Calculated properties

DFT (r2SCAN) gives Li3GaP2O8 [C2/m] a mean distance from the Li site to its first shell of neighbours of 2.073 Å.